Simulation summary

As2In3P [Cm, no. 8] by HISS (remark: doubtful: it includes the strain energy of another functional's geometry) → relative energy vs. the Pm ordering with 44% heteroatomic pairs 2.000 meV per atom